Computed values

| Formula | Symmetry | System | Functional | Result |
|---|---|---|---|---|
| FeCo2Ga | Fm-3m | +1.6% biaxial strain in the (001) plane | HSE03 | N(E) within ~0.2 eV of EF 0.689 states/eV per atom; spin polarisation in the vicinity of the Fermi level -63.36 %; maximum local spin moment 3.253 μB; strain-induced change in total energy 0.657 meV atom⁻¹; half-trace of the in-plane stress tensor (compression negative) 2.385 GPa |
| Zn3PdPt2Zr3 | P-62m | - | r2SCAN | N(E) within ~0.2 eV of EF 0.597 states/eV per atom |
| InGa3Ba | I4mm | lattice fixed to that of BaGa3Al | HISS | N(E) within ~0.2 eV of EF 0.209 states/eV per atom |
| ZnCuIrSr | R3m | -1% [1-100] uniaxial strain | mBEEF | N(E) within ~0.2 eV of EF 0.418 states/eV per atom; ⟨vF⟩ 5.017 10⁵ m/s |
| orthorhombic Cu3Ge | - | under uniaxial strain of -1.5% in the [001] direction, other dimensions fixed | r2SCAN | N(E) within ~0.2 eV of EF 0.255 states/eV per atom; strain-induced change in total energy 1.705 meV atom⁻¹; uniaxial tensile stress (negative in compression) -3.109 GPa |
| MgCo3Al2 | P4/mmm | - | AM05 | N(E) within ~0.2 eV of EF 0.489 states/eV per atom |
| Y2SbO2 | I4/mmm | - | OFR2 | N(E) within ~0.2 eV of EF 0.134 states/eV per atom |
| IrC | P63/mmc | on the lattice of IrB | rSCAN | N(E) within ~0.2 eV of EF 0.752 states/eV per atom |
| Ti2SiN | R-3m | - | MS-PBEl | N(E) within ~0.2 eV of EF 0.657 states/eV per atom; ⟨vF⟩ 4.129 10⁵ m/s |
| SnNi2In | P4/mmm | - | SCAN+rVV10 | N(E) within ~0.2 eV of EF 0.306 states/eV per atom; ⟨vF⟩ 7.948 10⁵ m/s |
| SrScAl2 | Amm2 | - | PBEsol | N(E) within ~0.2 eV of EF 0.673 states/eV per atom; ⟨vF⟩ 3.028 10⁵ m/s; Hill shear modulus 29.70 GPa; Hill-averaged Young's modulus 72.22 GPa; polarization-averaged intraband plasma energy 2.781 eV; directionally averaged resistivity–mean free path product 26.39 10⁻¹⁶ Ω m² |
| CuCo2Ti3 | P-3m1 | - | r2SCAN | N(E) within ~0.2 eV of EF 0.587 states/eV per atom; spin polarisation in the vicinity of the Fermi level 34.36 %; maximum local spin moment 1.490 μB |
| TaPt2S2Se4 | P3m1 | - | optB88-vdW | N(E) within ~0.2 eV of EF 0.276 states/eV per atom |
| TaTiMg | P4/nmm | - | r2SCAN | N(E) within ~0.2 eV of EF 0.831 states/eV per atom; polarization-averaged intraband plasma energy 3.588 eV; unscreened plasma energy in the basal plane 3.957 eV; ωp ∥ c 2.706 eV; directionally averaged resistivity–mean free path product 14.09 10⁻¹⁶ Ω m²; ρ0λ within the basal plane 11.73 10⁻¹⁶ Ω m² |
| Al4WTi3 | C2 | - | BEEF-vdW | N(E) within ~0.2 eV of EF 0.845 states/eV per atom |
| RuNb3CN3 | Pm | lattice fixed to that of Mo3RuCN3 | HSE06 | N(E) within ~0.2 eV of EF 0.135 states/eV per atom |